DFT results

1. otherwise H-terminated Si(110), band of the bend of SiH bonded to three Si (2 modes per cell) at the reacting site after the step Cl* + H* → HCl(g) (at two top atoms that face each other across a trough (Ge-Cl and Ge-H)), 1.3 nm² supercell: rev-vdW-DF2 (remark: not checked against measurements; the product may have lower forms) infrared intensity (per cell, field normal to the surface) 1.0 km/mol
2. α-cristobalite SiO2(101) with 4.9 single silanols per nm², band of the torsion of OH bonded to Si (mixed with the Hf-C stretch of CH3 bonded to Hf; one mode per cell) at the reacting site after the step O-H* + HfCp2Me2 → O-Hf(C5H5)2Me* + CH4, 1.6 nm² cell: rev-vdW-DF2 (remark: not checked against measurements; the product may have lower forms) infrared intensity (per cell, field normal to the surface) 7.6 km/mol
3. Ir(111) (clean), band of the antisymmetric deformation of CH3 bonded to Ir (mixed with the antisymmetric deformation of CH3 bonded to Pt; 2 modes per cell) at the reacting site after the step Pt(MeCp)Me3 → Pt(MeCp)Me2* + Me*, 1.0 nm² supercell: PBEsol (remark: not checked against measurements; other bonds also changed, which the equation doesn't show; the product may have lower forms) infrared intensity (per cell, field normal to the surface) 1.6 km/mol
4. Ru(0001) (clean), band of the rock of CH3 bonded to two Ru (the higher in wavenumber of 2 such; one mode per cell) at the reacting site after the step AlMe3 → AlMe2* + Me*, 1.0 nm² supercell: rev-vdW-DF2 (remark: not checked against measurements; the product may have lower forms) infrared intensity (per cell, field normal to the surface) 0.2 km/mol